Computed values

compound, space group, case, method, remark, result
tetragonal LaAu2Si2, P4/nmm, -, r2SCAN meta-GGA, -, lowest optical phonon at the zone centre (negative if imaginary) 48.81 cm⁻¹
monoclinic Fe4Pt3Ni, C2/m, -, EAM (force field), -, shear modulus (Hill average) 46.72 GPa; Young's modulus (Hill average) 129.3 GPa; Poisson's ratio (Hill average) 0.383; longitudinal speed of sound in a polycrystal 4.108 km/s; transverse speed of sound in a polycrystal 1.786 km/s; elastic Debye temperature 260.2 K
BaMg2Si2O7, C2/c, +2% uniaxial strain along [100], DD-r2SCANH, -, calculated smallest direct gap 8.637 eV
MnAl, Pm-3m, "+1% biaxial strain in the (110) plane, other dimensions held", r2SCAN-L, -, net moment 0.98 μB per atom
Cu3Ag, I4/mmm, -, HSE06 hybrid DFT, -, density of states within about 0.2 eV of the Fermi level 0.216 states/eV per atom; mean Fermi velocity 14.23 10⁵ m/s
monoclinic NbW2Te6, Cm, -, HSE06 hybrid DFT, doubtful: it includes the strain energy of another functional's geometry, energy of formation -0.25 eV per atom
orthorhombic NiSi2P3, Imm2, -, vdW-DF-C09, -, calculated band gap 0.00 eV
tetragonal Ti2NbCu6Al3, P4/mmm, "-1.5% biaxial strain in (001), no Poisson relaxation", r2SCAN meta-GGA, -, net moment 0.15 μB per atom
tetragonal Ir3Au5, P4/mmm, -, r2SCAN+rVV10, -, density of states within about 0.2 eV of the Fermi level 1.225 states/eV per atom
orthorhombic CdMg3S3Se, Amm2, -, DFT (PBEsol), -, hole mass (harmonic mean over directions) 0.471 m_e
TiSn2PtS8, Cm, at 4 GPa, rev-vdW-DF2, -, calculated band gap 0.00 eV
rhombohedral Ni6SiGe, R-3m, "ε_[0001] = +1.5%, uniaxial", r2SCAN meta-GGA, -, mean transverse strain -0.364 %